Simulation summary

1. N_O defect near the interface between amorphous SiO$_2$ and the amorphous InGaZnO$_4$ beneath it, within non-crystalline InGaZnO$_4$, 1.3 Å from interface no. 1: TASK (remark: one site in one model; one charge is only metastable; includes a wider rearrangement of the stack; a lower state of another sort isn't counted; an unsure charge correction; its depth differs with its charge; the same calculation in HSE06 missed its lab check) ε(+6/+5) − E$_{VBM}$, a-InGaZnO$_4$ -2.55 eV